| crystal | space group | functional | formation energy [eV/atom] |
|---|---|---|---|
| Ac3Al4Sn2 | C2/m, No. 12 | r2SCAN meta-GGA | -0.6 |
| RbSb2O4(PO4) | C2/c, No. 15 | r2SCAN meta-GGA | -1.9 |
| Cs2TlBr3 | C2/m, No. 12 | r2SCAN+rVV10 | -1.6 |
| Cs2CaPuCl6 | Fm-3m, No. 225 | r2SCAN+rVV10 | -2.5 |
| RaVSe3 | Cmc21, No. 36 | r2SCAN+rVV10 | -1.5 |
| C6H19N7O4 | P-1 | r2SCAN+rVV10 | -0.5 |
| RbPuF4 | Pnma, No. 62 | r2SCAN meta-GGA | -3.8 |
| La4Mg7Ge6 | C2/m, No. 12 | r2SCAN meta-GGA | -0.7 |
| potassium hexafluorotitanate | P-3m1, No. 164 | r2SCAN meta-GGA | -3.5 |
| KVOBr4 | C2, No. 5 | r2SCAN+rVV10 | -1.5 |
| Rb2SeBr6 | Fm-3m, No. 225 | r2SCAN+rVV10 | -1.1 |
| Zr6CCl14 | Cmce | r2SCAN meta-GGA | -2.1 |
| LaZrTiIr2 | I-4m2, No. 119 | r2SCAN meta-GGA | -0.8 |
| LaY5S6 | C2/m, No. 12 | r2SCAN meta-GGA | -2.3 |
| Hf3ZrBi2P2 | P3m1, No. 156 | r2SCAN meta-GGA | -1.0 |
| BaAu2Al | Pnma, No. 62 | r2SCAN meta-GGA | -0.7 |